Computed values

Formula & Symmetry & Case & Functional & Remark & Theoretical electronic gap between occupied and empty levels [eV] \\
\hline
rhombohedral Sc4Al3N7 & R3m & N-site Se (site 3 of 7), Se doping level: 4.76% & DFT-LDA & - & 0.000 \\
monoclinic Sn2GeSi11 & Cm & neutral vacancy on the Si sublattice (site 11 of 11), periodic cell with 42 atoms & DFT (PBEsol) & doubtful: the moment doesn't fit the electron count, so bands are partly filled on this k-mesh & 0.000 \\